DFT results

Compound & Case & Functional & Remark & Result \\
\hline
Al/Mo co-substituted Pca2₁ Hf$_{0.5}$Zr$_{0.5}$O$_2$ (Al on 12.5% of cation sites, Mo on 6.25% of cation sites) & zero stress, one Hf$_{13}$Zr$_{13}$Al$_4$Mo$_2$O$_{64}$ SQS supercell, coherent switching, oxygen moving across the cation planes, Pbcm pathway & r²SCAN+rVV10 & not checked against measurements & switching barrier 161.2 meV per formula unit; energy of the reversed state relative to the start, with the dopants left in place 3.3 meV per formula unit; spontaneous polarization (half the charge switched along c) 82.8 μC/cm² \\
polar orthorhombic (Pca21) HfO$_2$ with Nd on 6.25% of the cation sites and compensating vacancies on 1.56% of the O sites & (001) layer under equibiaxial strain of -2%, one Hf$_{30}$Nd$_2$O$_{63}$ special quasi-random cell, domain-wall-free switching with interchange of spacer and polar sublayers & HSE06 on r²SCAN+rVV10 geometries & not checked against measurements & switching barrier 67.0 meV per formula unit \\
polar orthorhombic (Pca21) HfO2 with Er on 6.25% of the cation sites and compensating vacancies on 1.56% of the O sites & (001) film at -2% biaxial strain, one quasi-random Hf30Er2O63 cell, uniform polarization reversal with oxygen crossing the cation planes, through Pbcm & DFT (r2SCAN) & not checked against measurements & switching barrier 156.1 meV per formula unit; energy of the reversed state relative to the start, with the dopants left in place 2.5 meV per formula unit; spontaneous polarization (half the charge switched along c) 67.4 μC/cm² \\
polar orthorhombic (Pca21) Hf0.5Zr0.5O2 with Er on 6.25% of the cation sites and compensating vacancies on 1.56% of the O sites & (001) film at +2% biaxial strain, one quasi-random Hf15Zr15Er2O63 cell, uniform polarization reversal with oxygen crossing the cation planes, through Pbcm & DFT (r2SCAN) & not checked against measurements & switching barrier 170.3 meV per formula unit; energy of the reversed state relative to the start, with the dopants left in place 4.5 meV per formula unit; spontaneous polarization (half the charge switched along c) 71.0 μC/cm² \\